DFT results

Ge(100)-(2×1), with one H on each dimer atom, ordered monolayer of the alkene C8H8 (Ge-H* + R-CH=CH2 → Ge-CH2CH2R*, R = phenyl), 3.13 molecules per nm², 2 per cell | optB88-vdW on rev-vdW-DF2 geometries (remark: not checked against measurements) | reaction energy per molecule relative to the uncoated surface and gas-phase molecules (negative = favorable) -1.61 eV
bare rutile TiO2(110), ordered monolayer of the phosphonic acid C12H27O3P (R-PO(OH)2 → RPO3H* + H*, R = dodecyl, H* on a surface anion), grafting density 2.61 molecules/nm², 1 per simulation cell | optB88-vdW on rev-vdW-DF2 geometries (remark: not checked against measurements; sensitive to the slab's thickness) | reaction energy per molecule relative to the uncoated surface and gas-phase molecules (negative = favorable) -4.03 eV
bare Cu(111), ordered monolayer of the thiol C11H24OS (R-SH → RS* + ½ H2, R = 11-hydroxyundecyl), 5.21 molecules per nm², 2 per cell | r²SCAN+rVV10 on rev-vdW-DF2 geometries (remark: not checked against measurements; without the metal adatoms that real thiolates bind) | reaction energy per molecule relative to the uncoated surface and gas-phase molecules (negative = favorable) -2.35 eV
bare monoclinic WO3(001), ordered monolayer of the carboxylic acid C5H10O2 (R-COOH → RCOO* + H*, R = butyl, H* on a surface anion), 3.69 molecules per nm², 2 per cell | r²SCAN+rVV10 on rev-vdW-DF2 geometries (remark: not checked against measurements; protons moved, so the layer isn't quite the equation's product) | reaction energy per molecule relative to the uncoated surface and gas-phase molecules (negative = favorable) -1.59 eV
bare wurtzite ZnO(10-10), ordered monolayer of the thiol C4H10S (R-SH → RS* + H*, R = butyl, H* on a surface anion), grafting density 2.98 molecules/nm², 1 per simulation cell | rev-vdW-DF2 (remark: not checked against measurements) | reaction energy per molecule relative to the uncoated surface and gas-phase molecules (negative = favorable) -2.14 eV | areal reaction energy ΔE/A (uncoated surface and gas as reference, ΔE < 0 favorable) -6.4 eV/nm²
bare monoclinic HfO2(-111), ordered monolayer of the thiol C12H26S (R-SH → RS* + H*, R = dodecyl, H* on a surface anion), 2.29 molecules per nm², 1 per cell | BEEF-vdW on rev-vdW-DF2 geometries (remark: not checked against measurements) | reaction energy per molecule relative to the uncoated surface and gas-phase molecules (negative = favorable) -1.87 eV
unmodified molybdenum (110), ordered monolayer of the carboxylic acid C13H10O2 (R-COOH → RCOO* + ½ H2, R = biphenyl-4-yl), grafting density 4.09 molecules/nm², 2 per simulation cell | optB88-vdW on rev-vdW-DF2 geometries (remark: not checked against measurements; a carboxylate has bent over, and binds through its carbon too) | reaction energy per molecule relative to the uncoated surface and gas-phase molecules (negative = favorable) -3.18 eV
clean Cu$_{2}$O(111) surface, ordered monolayer of the carboxylic acid C13H26O2 (R-COOH → RCOO* + H*, R = dodecyl, H* on a surface anion), grafting density 3.23 molecules/nm², 1 per simulation cell | BEEF-vdW on rev-vdW-DF2 geometries (remark: not checked against measurements; a non-stoichiometric surface may be more stable; protons moved, so the layer isn't quite the equation's product; includes a rearrangement of the surface) | reaction energy per molecule relative to the uncoated surface and gas-phase molecules (negative = favorable) -2.15 eV
clean TiN(100) surface, ordered monolayer of the thiol C6H6S (R-SH → RS* + ½ H2, R = phenyl), grafting density 3.2 molecules/nm², 2 per simulation cell | rev-vdW-DF2 (remark: not checked against measurements) | reaction energy per molecule relative to the uncoated surface and gas-phase molecules (negative = favorable) -1.66 eV | areal reaction energy ΔE/A (uncoated surface and gas as reference, ΔE < 0 favorable) -5.3 eV/nm² | work function of the surface without the monolayer 3.18 eV
unmodified tantalum (110), ordered monolayer of the phosphonic acid C8H19O3P (R-PO(OH)2 → RPO3H* + ½ H2, R = octyl), grafting density 3.72 molecules/nm², 2 per simulation cell | rev-vdW-DF2 (remark: not checked against measurements) | reaction energy per molecule relative to the uncoated surface and gas-phase molecules (negative = favorable) -3.52 eV | areal reaction energy ΔE/A (uncoated surface and gas as reference, ΔE < 0 favorable) -13.1 eV/nm² | work function of the surface without the monolayer 5.02 eV
bare α-Al2O3(0001), ordered monolayer of the thiol C12H10S (R-SH → RS* + H*, R = biphenyl-4-yl, H* on a surface anion), 5.11 molecules per nm², 2 per cell | BEEF-vdW on rev-vdW-DF2 geometries (remark: not checked against measurements) | reaction energy per molecule relative to the uncoated surface and gas-phase molecules (negative = favorable) -1.23 eV
bare Rh(111), ordered monolayer of the thiol C12H26S (R-SH → RS* + ½ H2, R = dodecyl), 5.36 molecules per nm², 1 per cell | BEEF-vdW on rev-vdW-DF2 geometries (remark: not checked against measurements) | reaction energy per molecule relative to the uncoated surface and gas-phase molecules (negative = favorable) -2.30 eV | work function of the surface without the monolayer 5.36 eV
α-cristobalite SiO2(101) with 4.9 single silanols per nm², ordered monolayer of the silanetriol C12H28O3Si (O-H* + R-Si(OH)3 → O-Si(OH)2R* + H2O, R = dodecyl), 2.45 molecules per nm², 1 per cell | rev-vdW-DF2 (remark: not checked against measurements; the silanes aren't cross-linked) | reaction energy per molecule relative to the uncoated surface and gas-phase molecules (negative = favorable) -1.56 eV | areal reaction energy ΔE/A (uncoated surface and gas as reference, ΔE < 0 favorable) -3.8 eV/nm²
bare Ru(0001), ordered monolayer of the phosphonic acid C11H26NO3P (R-PO(OH)2 → RPO3H* + ½ H2, R = 11-aminoundecyl), 3.97 molecules per nm², 1 per cell | optB88-vdW on rev-vdW-DF2 geometries (remark: not checked against measurements) | reaction energy per molecule relative to the uncoated surface and gas-phase molecules (negative = favorable) -3.46 eV
bare W(110), ordered monolayer of the amine C12H27N (R-NH2 → RNH2*, R = dodecyl), 4.04 molecules per nm², 2 per cell | optB88-vdW on rev-vdW-DF2 geometries (remark: not checked against measurements) | reaction energy per molecule relative to the uncoated surface and gas-phase molecules (negative = favorable) -2.48 eV
unmodified cobalt (0001), ordered monolayer of the amine C8H19N (R-NH2 → RNH2*, R = octyl), grafting density 3.81 molecules/nm², 1 per simulation cell | BEEF-vdW on rev-vdW-DF2 geometries (remark: not checked against measurements) | reaction energy per molecule relative to the uncoated surface and gas-phase molecules (negative = favorable) -0.77 eV | work function of the surface without the monolayer 5.14 eV
unmodified gold (111), ordered monolayer of the thiol C7H8S (R-SH → RS* + ½ H2, R = benzyl), grafting density 4.58 molecules/nm², 2 per simulation cell | optB88-vdW on rev-vdW-DF2 geometries (remark: not checked against measurements; without the metal adatoms that real thiolates bind; without the herringbone reconstruction) | reaction energy per molecule relative to the uncoated surface and gas-phase molecules (negative = favorable) -1.13 eV
bare Ag(111), ordered monolayer of the carboxylic acid C5H10O2 (R-COOH → RCOO* + ½ H2, R = butyl), 3.97 molecules per nm², 2 per cell | BEEF-vdW on rev-vdW-DF2 geometries (remark: not checked against measurements) | reaction energy per molecule relative to the uncoated surface and gas-phase molecules (negative = favorable) -0.34 eV | work function of the surface without the monolayer 4.67 eV
unmodified iridium (111), ordered monolayer of the thiol C18H38S (R-SH → RS* + ½ H2, R = octadecyl), grafting density 5.24 molecules/nm², 1 per simulation cell | r²SCAN+rVV10 on rev-vdW-DF2 geometries (remark: not checked against measurements; a thicker slab probably binds a little more strongly) | reaction energy per molecule relative to the uncoated surface and gas-phase molecules (negative = favorable) -3.04 eV
bare monoclinic ZrO$_{2}$($\bar{1}$11) substrate, ordered monolayer of the carboxylic acid C5H10O2 (R-COOH → RCOO* + H*, R = butyl, H* on a surface anion), grafting density 2.25 molecules/nm², 1 per simulation cell | r²SCAN+rVV10 on rev-vdW-DF2 geometries (remark: not checked against measurements) | reaction energy per molecule relative to the uncoated surface and gas-phase molecules (negative = favorable) -2.97 eV